| Crystal | Case | Functional | Remark | Lower limit of lg(r_TiN(100)/r_SiO₂) at 150 °C | Lower limit of lg(r_TiN(100)/r_SiO₂) at 250 °C | Lower limit of lg(r_TiN(100)/r_SiO₂) at 350 °C | Upper limit of the base-10 logarithm of the uptake rate on TiN(100) relative to SiO₂ at 150 °C | Upper limit of the base-10 logarithm of the uptake rate on TiN(100) relative to SiO₂ at 250 °C | Upper limit of the base-10 logarithm of the uptake rate on TiN(100) relative to SiO₂ at 350 °C |
|---|---|---|---|---|---|---|---|---|---|
| adsorbate-free TiN(100) paired with non-crystalline SiO₂ bearing 4.1 OH per square nanometre | initial uptake of RuO4 after the inhibitor butanethiol (100 Pa; a layer with a one-molecule gap in each cell wherever it stays), precursor supplied at 10 Pa | transition-state theory on rev-vdW-DF2//r²SCAN+rVV10 (no better than guessing on published processes) | this method missed its lab check on sticking probabilities; first steps on ideal surfaces, not a film's selectivity; one patch of a glass that a learned potential made; the limits are for a further step that takes 1 s or no time; the slab has a lower form; this approach missed its lab check on selectivity; uptake on TiN(100) is rough | 8.7 | 7.2 | 6.2 | 21.2 | 19.6 | 18.5 |